Computed values

| Crystal | System | Method | Remark | Energy per atom relative to the bulk metal [eV] |
|---|---|---|---|---|
| Ni_2 on the (101) surface of α-cristobalite SiO2 bearing 4.9 F atoms per nm² | lowest-energy structure found, unreacted with the surface | rev-vdW-DF2 | the same calculation in r2SCAN+rVV10 missed its lab check; rests on an intact structure that is metastable against reacting with the surface; the flat form isn't level | 3.30 |
| clean m-HfO2(-111) surface with an adsorbed Ni_2 cluster | lowest-energy structure found, unreacted with the surface | rev-vdW-DF2 | the same calculation in r2SCAN+rVV10 missed its lab check | 2.02 |